Q: What does RPBE on r2SCAN+rVV10 geometries give for wurtzite Al0.67Sc0.33N(0001) grown on Mo(110) and capped with Al(111), under short-circuit conditions (8 cation planes thick, ordered alloy with zigzag chains of the rarer cation, bcc Mo and fcc Al strained to fit the film, abrupt single-domain model) (remark: not checked against measurements; an electrode reconstructed; such voltages were far off in lab checks, mostly with the wrong sign)?
A: The built-in potential at zero displacement field (top minus bottom electron barrier) is -0.17 V.

Task: estimate the r2SCAN+rVV10 result for a short-circuited Mo(110)/HfO2(001)/Mo(110) capacitor with a polar Pca2_1 film (8 cation planes thick, bcc Mo strained to fit the film, abrupt single-domain model, polarization counted from cubic fluorite, with 1/2 N added for each outermost cation at its top interface) (remark: not checked against measurements; such voltages were far off in lab checks, mostly with the wrong sign).
Answer: built-in potential at zero displacement field (top minus bottom electron barrier) -0.23 V

Q: What does RPBE on r2SCAN+rVV10 geometries give for a short-circuited W(110)/Hf0.5Zr0.5O2(001)/W(110) capacitor with a polar Pca2_1 film (8 cation planes thick, ordered alloy, bcc W strained to fit the film, abrupt single-domain model, polarization counted from cubic fluorite, with Sc in place of all the outermost cations and 1/2 O removed for each outermost cation at its top interface) (remark: not checked against measurements; such voltages were far off in lab checks, mostly with the wrong sign)?
A: The built-in potential at zero displacement field (top minus bottom electron barrier) is -0.10 V.

Task: estimate the LDA on r2SCAN+rVV10 geometries result for a shorted capacitor of wurtzite Al0.67Sc0.33N (0001) between Mo(110) electrodes (8 cation planes thick, ordered alloy with zigzag chains of the rarer cation, bcc Mo strained to fit the film, abrupt single-domain model, with 1 N removed and 1 O added for each outermost cation at its top interface) (remark: not checked against measurements; such voltages were far off in lab checks, mostly with the wrong sign).
Answer: built-in potential at zero displacement field (top minus bottom electron barrier) -0.20 V

Task: estimate the RPBE on r2SCAN+rVV10 geometries result for a (001)-oriented ferroelectric PbTiO3 film (P4mm) sandwiched between short-circuited cobalt-terminated CoAl(001) electrodes (16 cation planes thick, TiO2 bottom and PbO top terminations, CoAl electrodes in the CsCl structure coherently strained to the film, atomically sharp monodomain model) (remark: not checked against measurements; carriers spilled into the film in r2SCAN+rVV10, so barriers and fields reflect a pinned band edge, not the interface; sensitive to spin; such voltages were far off in lab checks, mostly with the wrong sign).
Answer: built-in potential at zero displacement field (top minus bottom electron barrier) -0.03 V

Q: What does LDA on r2SCAN+rVV10 geometries give for a shorted capacitor of wurtzite Al0.67Sc0.33N (0001) on Pt(111) and under Zr-ended ZrN(111) (8 cation planes thick, ordered alloy with zigzag chains of the rarer cation, fcc Pt and rock-salt ZrN strained to fit the film, abrupt single-domain model) (remark: not checked against measurements; a band edge may be pinned at the Fermi level; such voltages were far off in lab checks, mostly with the wrong sign)?
A: The built-in potential at zero displacement field (top minus bottom electron barrier) is -1.14 V.

Q: What does LDA on r2SCAN+rVV10 geometries give for a shorted Hf0.5Zr0.5O2-based FeCAP (Pca21 phase, (111) orientation) with Pt(111) electrodes (6 cation planes thick, ordered alloy, fcc Pt strained to fit the film, abrupt single-domain model, polarization counted from cubic fluorite, with 1/2 O removed and 1/2 N added for each outermost cation at its top interface) (remark: not checked against measurements; an electrode reconstructed; such voltages were far off in lab checks, mostly with the wrong sign)?
A: The built-in potential at zero displacement field (top minus bottom electron barrier) is -0.19 V.

Task: estimate the PBEsol on r2SCAN+rVV10 geometries result for a short-circuited W(110)/HfO2(001)/W(110) capacitor with a polar Pca2_1 film (8 cation planes thick, bcc W strained to fit the film, abrupt single-domain model, polarization counted from cubic fluorite, with 1/2 H added for each outermost cation at its top interface) (remark: not checked against measurements; such voltages were far off in lab checks, mostly with the wrong sign).
Answer: built-in potential at zero displacement field (top minus bottom electron barrier) 0.01 V

Task: estimate the LDA on r2SCAN+rVV10 geometries result for a shorted capacitor of polar (Pca21) Hf0.5Zr0.5O2 (001) between Si-ended CoSi2(001) electrodes (8 cation planes thick, ordered alloy, fluorite-type CoSi2 strained to fit the film, abrupt single-domain model, polarization counted from cubic fluorite, with 1/2 N added for each outermost cation at its top interface) (remark: not checked against measurements; the electrode is strained by up to 5.1%; such voltages were far off in lab checks, mostly with the wrong sign).
Answer: built-in potential at zero displacement field (top minus bottom electron barrier) -0.35 V

Q: What does r2SCAN+rVV10 give for a wurtzite Al0.67Sc0.33N(0001) film sandwiched between Ti-terminated TiN(111) electrodes under short-circuit conditions (8 cation planes thick, ordered alloy with zigzag chains of the rarer cation, rock-salt TiN strained to fit the film, abrupt single-domain model, with Nb in place of the metal of the electrode's first plane at its top interface) (remark: not checked against measurements; the electrode is strained by up to 5.6%; such voltages were far off in lab checks, mostly with the wrong sign)?
A: The built-in potential at zero displacement field (top minus bottom electron barrier) is -0.04 V.

Q: What does PBEsol on r2SCAN+rVV10 geometries give for a shorted capacitor of polar (Pca21) HfO2 (001) between Ti-ended TiN(111) electrodes (8 cation planes thick, rock-salt TiN strained to fit the film, abrupt single-domain model, polarization counted from cubic fluorite, with 1/2 O added and 1/2 H added for each outermost cation at its top interface) (remark: not checked against measurements; such voltages were far off in lab checks, mostly with the wrong sign)?
A: The built-in potential at zero displacement field (top minus bottom electron barrier) is -0.02 V.

Q: What does r2SCAN+rVV10 give for a shorted Hf0.5Zr0.5O2-based FeCAP (Pca21 phase, (111) orientation) with Ir(111) electrodes (6 cation planes thick, ordered alloy, fcc Ir strained to fit the film, abrupt single-domain model, polarization counted from cubic fluorite, with 1 O added for each outermost cation at its top interface) (remark: not checked against measurements; such voltages were far off in lab checks, mostly with the wrong sign)?
A: The built-in potential at zero displacement field (top minus bottom electron barrier) is 0.95 V.

Task: estimate the RPBE on r2SCAN+rVV10 geometries result for a shorted capacitor of polar (Pca21) Hf0.5Zr0.5O2 (111) between Ru(0001) electrodes (6 cation planes thick, ordered alloy, hcp Ru strained to fit the film, abrupt single-domain model, polarization counted from cubic fluorite, with Mo in place of all the outermost cations and 1 O added for each outermost cation at its top interface) (remark: not checked against measurements; rough, as the potential in the film isn't linear; such voltages were far off in lab checks, mostly with the wrong sign).
Answer: built-in potential at zero displacement field (top minus bottom electron barrier) 0.35 V

Q: What does PBEsol on r2SCAN+rVV10 geometries give for a short-circuited TiN(111)/Hf0.5Zr0.5O2(001)/TiN(111) capacitor with a polar Pca2_1 film and Ti-terminated electrodes (8 cation planes thick, ordered alloy, rock-salt TiN strained to fit the film, abrupt single-domain model, polarization counted from cubic fluorite, with Mo in place of the metal of the electrode's first plane at its top interface) (remark: not checked against measurements; such voltages were far off in lab checks, mostly with the wrong sign)?
A: The built-in potential at zero displacement field (top minus bottom electron barrier) is 0.86 V.

Task: estimate the TASK on r2SCAN+rVV10 geometries result for a (001)-oriented ferroelectric PbZr0.5Ti0.5O3 film (P4mm) sandwiched between short-circuited rhodium-terminated RhAl(001) electrodes (16 cation planes thick, ending in (Zr,Ti)O2 below and PbO above, ordered alloy, CsCl-type RhAl strained to fit the film, abrupt single-domain model) (remark: not checked against measurements; the electrode is strained by up to 5.2%; a band edge is near the Fermi level in r2SCAN+rVV10, so carriers may spill into the film; such voltages were far off in lab checks, mostly with the wrong sign).
Answer: built-in potential at zero displacement field (top minus bottom electron barrier) 0.68 V

Task: estimate the PBEsol on r2SCAN+rVV10 geometries result for a short-circuited IrO2(100)/Hf0.5Zr0.5O2(001)/IrO2(100) capacitor with a polar Pca2_1 film and O-terminated electrodes (8 cation planes thick, ordered alloy, rutile IrO2 strained to fit the film, abrupt single-domain model, polarization counted from cubic fluorite, with 1/2 O removed for each outermost cation at its top interface) (remark: not checked against measurements; an electrode reconstructed; such voltages were far off in lab checks, mostly with the wrong sign).
Answer: built-in potential at zero displacement field (top minus bottom electron barrier) -0.70 V

Q: What does r2SCAN+rVV10 give for a short-circuited TiN(111)/ZrO2(001)/TiN(111) capacitor with a polar Pca2_1 film and Ti-terminated electrodes (8 cation planes thick, rock-salt TiN strained to fit the film, abrupt single-domain model, polarization counted from cubic fluorite, with 1/2 O added and 1/2 H added for each outermost cation at its top interface) (remark: not checked against measurements; a band edge is near the Fermi level in r2SCAN+rVV10, so carriers may spill into the film; electrons in the film probably pin an interface's barrier; such voltages were far off in lab checks, mostly with the wrong sign)?
A: The built-in potential at zero displacement field (top minus bottom electron barrier) is 0.22 V.

Task: estimate the TASK on r2SCAN+rVV10 geometries result for a short-circuited Mo(110)/ZrO2(001)/Mo(110) capacitor with a polar Pca2_1 film (8 cation planes thick, bcc Mo strained to fit the film, abrupt single-domain model, polarization counted from cubic fluorite, with 1 O removed for each outermost cation at its top interface) (remark: not checked against measurements; such voltages were far off in lab checks, mostly with the wrong sign).
Answer: built-in potential at zero displacement field (top minus bottom electron barrier) -0.70 V